Formula & Symmetry & System & Method & Remark & Result \\
\hline
amorphous In-Ga-O with In:Ga = 1:5 & - & O atom (bonded to 3 Ga; 3.33 Å from the defect) at an O vacancy (charge +2; the missing O was bonded to 3 Ga; nearest metals Ga at 1.9 Å, Ga at 1.9 Å, Ga at 2.0 Å, Ga at 3.5 Å and Ga at 3.6 Å) & r²SCAN & not checked against measurements; a learned potential made the glass; without the cell's charged background, about 0.2 eV higher per unit of positive charge; with the core hole its sign may differ & initial-state ΔBE(O 1s) vs. the O mean in the defect-free film 0.13 eV; initial-state O 1s core-level shift (CLS) from the same atom's binding energy in the pristine structure -0.01 eV \\
decomposition of RhF6* to RhF5* + F* over Al/Rh-terminated RhAl(110) in the presence of coadsorbed C2H5 (4.0 nm⁻²) & - & 1.01 nm² surface supercell & harmonic transition-state theory on rev-vdW-DF2 & this method missed its lab check on clean surfaces' barriers; the layer rearranges into a higher form than its reference, and a lower one may exist; an adsorbed state may be short-lived; it may split as it lands; may be too fast, as any rise to the separated fragments isn't counted & log10(k1/s⁻¹), forward step, T = 200 °C 12.9; log10(k1/s⁻¹), forward step, T = 300 °C 12.9; log10(k1/s⁻¹), forward step, T = 400 °C 12.9 \\
amorphous In-Zn-O with In:Zn = 1:2 & - & O atom (neighbours Zn at 1.88 Å (which has 3 O), In at 2.16 Å (5 O), In at 2.23 Å (6 O), In at 2.51 Å (6 O); 2.62 Å from the defect) at an O vacancy (charge +2; the missing O was bonded to 2 In and 2 Zn; nearest metals In at 2.2 Å, Zn at 2.3 Å, Zn at 2.4 Å, In at 2.6 Å and Zn at 3.4 Å) & r²SCAN with a full core hole & such values missed their lab check; a learned potential made the glass; includes a lasting rearrangement of the glass & chemical shift of the O K absorption edge onset vs. the same atom with the defect absent -0.35 eV; change in oxygen K-edge X-ray absorption centroid energy from that of the same atom without the defect -0.18 eV \\
clean Cu(111) surface & - & C atom (in C10H14CuO4; bonded to H and 2 C, and to Cu of the surface) of the adsorbed product of the step Cu(acac)2 → Cu(acac)* + acac*, coverage 1.14 × 10¹⁴ cm⁻² & RPBE ΔSCF on r²SCAN+rVV10 geometries & not checked against measurements; the product may have lower forms & XPS chemical shift of C 1s vs. C bonded to 4 H in CH4(g) (adsorbate-free surface work function added) -2.38 eV \\
amorphous Ga-Zn-O with Ga:Zn = 2:1 & - & O atom (of a hydroxyl; neighbours Zn at 1.98 Å (which has 3 O), Zn at 2.00 Å (4 O); H at 0.977 Å; 0.98 Å from the defect) at interstitial H (charge -1; as a hydroxyl; nearest metals Zn at 2.2 Å, Zn at 2.5 Å, Ga at 2.5 Å, Ga at 2.7 Å and Ga at 2.7 Å) & r²SCAN & such values missed their lab check; a learned potential made the glass; the structure isn't a minimum in HSE06; metals trap two of the electrons; includes a lasting rearrangement of the glass & ¹⁷O NMR quadrupolar coupling parameter C_Q -5.96 MHz; η (EFG) 0.57 \\
a 4-atom Re cluster on bare MgO(100) & - & unreacted with the surface & HSE06+D3(BJ)//r²SCAN+rVV10 & the same calculation in r2SCAN+rVV10 missed its lab check; the program warned about an electronic state & energy of the heaped or upright form relative to the flat-lying form 0.83 eV \\
ZrN & Fm-3m & K migration by the vacancy mechanism, on Zr's site, paired with a vacancy of Zr, rich limits set by the pure elements or spontaneous vacancies, ignoring other compounds & PBEsol on r²SCAN geometries & the same calculation in r2SCAN missed its lab check; diffusion in real samples may be far faster & diffusion activation energy at the equilibrium vacancy concentration under Zr-rich conditions 7.17 eV; diffusion activation energy at the equilibrium vacancy concentration under N-rich conditions 4.19 eV \\
Ti(NMe2)4 adsorbed on bare β-Si3N4(0001) & - & coverage 0.67 per nm², intact & rev-vdW-DF2//r²SCAN+rVV10 & not checked against measurements; the surface is metastable, as it has a lower form; at best metastable, as a reacted form is lower in r2SCAN+rVV10 & binding energy to the surface (negative if bound) -5.26 eV \\
ZnTe & F-43m & Sb on Te's site, charge -1, no free-carrier scattering, 1e20 defects/cm³ & HSE06 (partly with r²SCAN force constants) + T-matrix and Boltzmann transport & the same calculation in r2SCAN missed its lab check on dopants that give free carriers; the defect's scattering is probably a little low; the change in the bonds probably reaches beyond the atoms calculated & κph at room temperature for a 20 nm phonon-boundary scattering length 2.81 W/mK; κph at room temperature for a 100 nm phonon-boundary scattering length 6.03 W/mK; κph at room temperature for a 1000 nm phonon-boundary scattering length 11.9 W/mK \\
Pt2Al3 & P-3m1, trigonal & free-standing 0.42 nm thick (01-12) film, thickness of 6 atomic planes & r²SCAN & not checked against measurements & excess energy with respect to bulk at 0 K 0.752 eV per atom; surface excess energy based on nominal area at 0 K 1.60 J m-2 \\
tantalum diboride (TaB2) & P6/mmm, hexagonal & substitutional lithium impurity at the tantalum site & PBEsol on r²SCAN geometries & not checked against measurements & heat of solution of lithium (references: bulk Li and bulk Ta) -0.32 eV \\
diffusion of the pair of substitutional S and a vacancy on Si sites along the coincidence interface of Si-terminated CoSi2(111) with Si-terminated 3C-SiC(111) & - & matched at 9:13 surface cells, rotated by 13.9°, SiC strained by 1.5% and 1.5% & RPBE & the same calculation in r2SCAN missed its lab check; an idealized interface & Em along [-101] 2.37 eV; Em along [1-21] 2.37 eV; migration barrier along the easiest direction, referenced to bulk 0.64 eV; migration barrier in the easiest direction minus the bulk's, plus the segregation energy -0.86 eV \\
the reaction HCOOH* → COOH* + H* on Rh(111) precovered with 3.0 CH2CHCH2 per nm² & - & 1.01 nm² cell & rev-vdW-DF2 & not checked against measurements & ΔEr (each adsorbed species calculated separately) -0.71 eV \\
initially bare rutile GeO2(110), after adsorbing 8.4 HBr per nm² & - & removal of one surface atom as H2O(g), 1.07 nm² cell & r²SCAN+rVV10 & not checked against measurements; a rebuilt layer, which a real surface needn't reach; an upper bound; sensitive to the slab's thickness & energy of removal at the most favourable site found, using surface ligands where any are needed 1.30 eV \\
hydroxylated α-Al2O3(0001) surface with 15.3 bridging OH groups per nm² & - & Zr atom (in Cl2Zr; bonded to 2 Cl, and to 3 O of the surface) of the adsorbed product of the step O-H* + O-ZrCl3* → (O)2ZrCl2* + HCl (earlier: ZrCl4 binds at O-H and loses Cl as HCl), coverage 0.73 × 10¹⁴ cm⁻² & HSE06 ΔSCF on r²SCAN+rVV10 geometries & its lab check passed, but had no case like this; its calibration, in a metal, may not carry over; the product may have lower forms; less sure for a transition metal in a compound & Zr 3d5/2 binding energy (referenced to the vacuum level of the adsorbate-free surface, calibrated to one measured line) 185.95 eV \\
cubic Y2O3 & Ia-3 & Al on Y's site next to interstitial H, charge +2, spin 1/2, on the Y site with 6 O at a mean 2.28 Å, about C1 symmetry, nucleus: Al with 4 O at 1.80 to 1.82 Å, part of the defect, 3.09 Å from the atom with the most spin & PBEsol on HSE06 geometries & - & integrated spin magnetization in the atom's Voronoi volume -0.003 electrons \\
reaction of Hf(NH2)I3 with NH3 to form Hf(NH2)2I2 and HI in the gas phase & - & - & ωB97X-D3(BJ) & - & r(Hf–N) for the bond formed in the first product 2.01 Å; MBO of the newly formed Hf–N bond in product 1 1.22; Hirshfeld atomic charge of hafnium in product 1 0.61 e; H-I distance (new bond, second product) 1.61 Å; Mayer bond index for the H-I bond formed in the second product 0.99 \\
the reaction Ru(dmbd)(CO)3* → Ru(CO)3* + dmbd* on Al-terminated RuAl(100) precovered with 6.2 CH3 per nm² & - & 1.61 nm² cell, dmbd: 2,3-dimethylbutadiene & harmonic transition-state theory on rev-vdW-DF2 & this method missed its lab check on clean surfaces' barriers; a lower path may have been missed; DFT didn't follow the whole path; may be too fast, as any rise to the separated fragments isn't counted & log10(k1/s⁻¹), forward step, T = 200 °C -1.6; log10(k1/s⁻¹), forward step, T = 300 °C 0.9; log10(k1/s⁻¹), forward step, T = 400 °C 2.6; log10 of the reactive sticking coefficient at 300 °C, neglecting site blocking by the layer -12.2 \\
alpha-arsenic tritelluride & - & substitutional cadmium impurity at the arsenic site, Wyckoff position 4i, 6-fold coordinated by Te at 2.87 Å on average, Δμi = 0 for all elements (elemental references) & r²SCAN+rVV10 with HSE06 band edges & not checked against measurements & E_form (EF at midgap) -0.51 eV; q minimizing the formation energy E_f(q) at EF = Eg/2 above the VBM -1 e \\
hexagonal lanthana & - & substitutional zirconium impurity at the lanthanum site, charge 0, spin 1/2, about Cs symmetry, nucleus: O with 1 Zr at 2.17 Å and 3 La at 2.47 to 2.59 Å, 2.17 Å from the atom with the most spin & r²SCAN on HSE06 geometries & this charge is never the stable one & oxygen-17 quadrupole coupling constant (QCC) -0.65 MHz; integrated spin magnetization in the atom's Voronoi volume 0.018 electrons \\
zinc-blende gallium antimonide & - & substitutional tantalum impurity at the gallium site, neutral defect with 2 unpaired electrons, concentration 1 × 10²⁰ cm⁻³ & PBEsol (partly with r²SCAN force constants) + T-matrix and Boltzmann transport & the same calculation in r2SCAN missed its lab check; leaves out scattering by the defect's spin or reorientation; the host's gap nearly or wholly closes in this functional; sensitive to a small gap between the defect's levels & lattice thermal conductivity κL at 200 K 19.6 W/mK; lattice thermal conductivity κL at 400 K 11.1 W/mK; lattice thermal conductivity κL at 600 K 7.69 W/mK \\
titanium disilicide (TiSi2) & Fddd, orthorhombic & free-standing 1.24 nm thick (111) film, shortest axis a, longest axis c, slab of 20 atomic planes terminated by Si on both sides, cut 0.28 Å above the next Si plane, top face carrying an ordered O layer at 4.4 atoms nm⁻² & RPBE on rescaled r²SCAN geometries & partly reconstructed from the ideal cut & electronic density of states D(EF) per atom of the conducting material 0.491 states/(eV atom) \\
4H-SiC(000-1), with one H on each top C atom & - & etch step (*Si)3CH + I(g) → (*Si)3C• + HI(g) (I• taking H), 0.98 nm² cell & rev-vdW-DF2//r²SCAN+rVV10 & not checked against measurements; on the hexagonally stacked one of this polytype's two terraces; the gas has taken charge in one state, which semilocal DFT tends to put too low; without the halogen atom's spin-orbit coupling & adsorption energy before reaction (negative if bound) -0.82 eV \\
MoO2Cl2 adsorbed on Mo(321) precovered with 7.2 CO per nm² & - & 1.11 nm² cell & rev-vdW-DF2 & this method missed its lab check on clean surfaces; the layer rearranges into a higher form than its reference, and a lower one may exist; it may split as it lands & ΔE_ads (negative for stable adsorption) -4.43 eV \\